Calculated properties

With RPBE on r2SCAN geometries, we obtain for an extra K atom in amorphous WN (relaxed from the largest voids, mean over sites) (remark: not checked against measurements; a learned potential made the glass) a solution energy (against bulk K) of 1.55 eV.
With PBEsol on rescaled r2SCAN geometries, we obtain for a freestanding 1.12-nm-thick (110)-oriented thin film of cubic molybdenum (Im$\bar{3}$m) (slab of 5 atomic layers, ordered N adlayer (7.1 atoms/nm²) on the top surface) (remark: not checked against measurements) an adsorption energy per N atom (against ½ N2, negative if bound, without zero-point energy) of -1.72 eV.
Calculations on the reaction PCl$_{2}$(g) + e⁻ → PCl⁺(g) + Cl⁻(g) + e⁻ with PBE0-D3(BJ)//ωB97X-D3(BJ) (remark: not checked against measurements) yield a thermochemical threshold energy at 0 K of 9.12 eV.
With ωB97M-V/SMD//B3LYP-D4, we obtain for neutral hydrolysis of the Si–C bond of the SiC or SiCO model cluster Si(OH)$_{3}$-CH$_{2}$SiH$_{3}$ in water (2 further explicit waters, in pure water, a second alternative to the lowest path found, dissociative path) (remark: this method missed its lab check) a Gibbs energy barrier at 25 °C (largest rise from the reactants or any minimum reached first) of 210.9 kJ/mol.